{"compound": "diamond cubic Si", "space_group": "Fd-3m", "system": "interstitial Fe next to interstitial H, charge +1, spin 1, about Cs symmetry, nucleus: Si with 4 Si at 2.36 to 2.37 Å, 3.04 Å from the atom with the most spin", "method": "DD-PBE0 on HSE06 geometries", "net spin on the atom (in its Voronoi cell) [electrons]": 0.002}